{"formula": "BaMg2Ge2", "case": "(100) film, about 9 Å thick, with Zn for the outermost Mg", "xc": "PBEsol", "work function [eV]": 3.47}
{"formula": "Zr₄HfSe₇Te₃", "sg": "P3m1", "case": "neutral Hf antisite on the Zr site (site 2 of 4), 45-atom cell", "xc": "HSE03", "density of states within about 0.4 eV of the Fermi level [states/eV per atom]": 0.161}
{"formula": "CoRh₃", "sg": "P6₃/mmc", "xc": "r2SCAN", "remark": "doubtful: two programs disagree under PBEsol", "density of states within about 0.4 eV of the Fermi level [states/eV per atom]": 0.971}
{"formula": "orthorhombic AgCNS", "case": "Fe on the Ag site, 1 in 8", "xc": "HSE06", "remark": "doubtful: it includes the strain energy of another functional's geometry", "substitution energy [eV]": 0.23}
{"formula": "FrAsH", "sg": "C2/m", "xc": "PET-MAD-S 1.6 (machine-learned potential)", "remark": "doubtful: it relaxed to a cell whose proportions differ from the given one's by over 8%", "shear modulus (Hill average) [GPa]": 5.98, "Young's modulus (Hill average) [GPa]": 15.23, "Poisson's ratio (Hill average)": 0.273, "longitudinal speed of sound in a polycrystal [km/s]": 1.890, "transverse speed of sound in a polycrystal [km/s]": 1.057, "elastic Debye temperature [K]": 111.6}
{"formula": "Al₄CuNiCo₂", "sg": "P4/mmm", "case": "neutral missing Ni atom, 32-atom cell, from the pure elements", "xc": "r2SCAN", "formation energy [eV]": 1.46}
{"formula": "AuNb", "sg": "Cmme", "xc": "PBEsol", "formation energy [eV/atom]": -0.15}
{"formula": "Ba2SnBiO6", "sg": "Fm-3m", "case": "neutral Ba vacancy, 40-atom cell", "xc": "r2SCAN", "mean outward shift of the defect site's first shell of neighbours [Å]": 0.147, "largest shift of a host atom [Å]": 0.149}
{"formula": "Al₂S₂Te", "sg": "I4₁md", "xc": "HSE06", "computed band gap [eV]": 3.57}
{"formula": "MoV₂Ge₆", "sg": "C222", "case": "neutral vanadium antisite on the Ge site (next to 5 Ge, 3 Mo and 2 V), 36-atom cell, from the pure elements", "xc": "PBEsol", "formation energy [eV]": 0.74}
{"formula": "CaMg2AsSb", "sg": "P3m1", "case": "neutral Mg interstitial, 45-atom cell, from the pure elements", "xc": "SevenNet-0 (machine-learned potential)", "formation energy [eV]": 0.69}
{"formula": "ZnCrSF₅", "sg": "P1", "case": "neutral missing F atom (site 8 of 10), 32-atom cell", "xc": "PBEsol", "remark": "doubtful: the moment doesn't fit the electron count, so bands are partly filled on this k-mesh", "net spin moment of the cell [μB]": 12.34, "largest spin moment on one atom [μB]": 2.454}
{"formula": "GaSBr", "sg": "Pmn2₁", "case": "2D slab, 2 layers", "xc": "SCAN", "electron affinity [eV]": 4.21}
{"formula": "Cs2TeO3", "sg": "P3", "case": "Sb substituting for Te, 1 in 6", "xc": "r2SCAN", "substitution energy [eV]": 0.86}
{"formula": "zinc-blende ZnPo", "case": "neutral Po antisite on the Zn site, 32-atom cell", "xc": "HSE06", "computed widest gap near the Fermi level [eV]": 0.672, "computed gap between filled and empty levels [eV]": 0.000}
{"formula": "ordered Hf₀.₈Zr₀.₂S₂", "sg": "P3̄m1", "case": "neutral Zr self-interstitial, 60-atom cell, from the pure elements", "xc": "PBEsol", "remark": "doubtful: it includes the strain energy of another functional's geometry", "formation energy [eV]": -1.70}
{"formula": "AlNiLaMg(110) slab", "sg": "Cmc2₁", "case": "4.0 Å film", "xc": "r2SCAN", "work function [eV]": 3.41}
{"formula": "SnZnAsSb(010) slab", "sg": "Cc", "case": "4.3 Å film", "xc": "LDA", "ionization potential [eV]": 5.04}
{"formula": "Cd₂MgSSe₂", "sg": "Imm2", "xc": "PBEsol", "computed smallest direct gap [eV]": 1.193}
{"formula": "Cr3Co", "case": "(001) film, about 8 Å thick ({110} on the underlying cubic axes), with Cu for the outermost Co", "xc": "LDA", "remark": "doubtful", "magnetic moment [μB/atom]": 0.64}
{"formula": "ReCsCl₆(112̄0) slab", "sg": "R3̄", "case": "9.3 Å film", "xc": "PET-OMat-S (machine-learned potential)", "surface energy [J/m2]": 0.03}
{"formula": "Co₃RuLa₂(101̄0) slab", "sg": "P6₃/mmc", "case": "8.9 Å film", "xc": "PBEsol", "work function [eV]": 2.42}
{"formula": "Co2PtNi4", "sg": "Imm2", "case": "(010) surface, 3.5 Å film", "xc": "PBEsol", "work function [eV]": 5.02}
{"formula": "15R-ZnS", "sg": "R3m", "case": "C on the S site (site 4 of 5), 20% C", "xc": "mBEEF", "net spin moment of the cell [μB]": 2, "largest spin moment on one atom [μB]": 0.749}